## CaMnBi2 (#129)
r2SCAN+rVV10 results
magnetic moment: 0.0 μB/atom

## CuMn4S8 (F-43m)
r²SCAN results
magnetic moment: 1.0 μB/atom

## SrCr4S7 (#4)
r²SCAN results
magnetic moment: 0.0 μB/atom

## V3Cr3Ge2 (R32)
r²SCAN results
magnetic moment: 0.1 μB/atom

## Sc3MoO7 (#20)
r2SCAN+U results
magnetic moment: 0.1 μB/atom

## Na2CoSe2 (Ibam)
r²SCAN results
magnetic moment: 0.0 μB/atom

## Rb2TcCl6 (rubidium hexachlorotechnetate(IV)) (#139)
r2SCAN+rVV10 results
magnetic moment: 0.0 μB/atom

## La9Y2Sc (#123)
r²SCAN results
magnetic moment: 0.0 μB/atom

## CoMn2Ti3(PO4)6 (P1)
r2SCAN+U results
magnetic moment: 0.4 μB/atom

## Sr17Ca12 (#217)
r²SCAN results
magnetic moment: 0.0 μB/atom

## Ca6NiN5 (P63/mcm)
r²SCAN results
magnetic moment: 0.0 μB/atom

## CrMn2GaC (P4/mmm)
r²SCAN results
magnetic moment: 0.0 μB/atom

## Rb2TlPuCl6 (#14)
r2SCAN+rVV10 results
magnetic moment: 0.5 μB/atom

## HfV2 (#139)
r²SCAN results
magnetic moment: 0.0 μB/atom

## KNa2RhF8 (#10)
r²SCAN results
magnetic moment: 0.1 μB/atom

## Mg2Co5InB2 (#127)
r²SCAN results
magnetic moment: 0.0 μB/atom

## TiNbZn (#42)
r²SCAN results
magnetic moment: 0.0 μB/atom

## CuMnIn2Te4 (#121)
r2SCAN+rVV10 results
magnetic moment: 0.5 μB/atom

## TiNbV (#129)
r²SCAN results
magnetic moment: 0.0 μB/atom

## Rb4NaPu3O8 (R-3m)
r²SCAN results
magnetic moment: 0.8 μB/atom

## Pd14AgAl (#38)
r²SCAN results
magnetic moment: 0.2 μB/atom

## Ba3Cr2O8 (C2)
r2SCAN+U results
magnetic moment: 0.2 μB/atom

## NaIrF6 (R-3)
r²SCAN results
magnetic moment: 0.0 μB/atom

## K3NaNi2Cl9 (#164)
r2SCAN+U results
magnetic moment: 0.2 μB/atom

## Y2Ti2Si2C (#139)
r²SCAN results
magnetic moment: 0.3 μB/atom

## GdScBr6 (#5)
r2SCAN+rVV10 results
magnetic moment: 0.9 μB/atom

## Co8Sn (I4/mmm)
r²SCAN results
magnetic moment: 1.6 μB/atom

## TiPt (#11)
r²SCAN results
magnetic moment: 0.0 μB/atom

## SrVSi2O7 (Cmcm)
r2SCAN+U results
magnetic moment: 0.0 μB/atom

## YMnGa4 (#51)
r²SCAN results
magnetic moment: 0.0 μB/atom

## YTi2Sn (#63)
r²SCAN results
magnetic moment: 0.1 μB/atom

## LaCo2Ga2 (P4/nmm)
r²SCAN results
magnetic moment: 0.0 μB/atom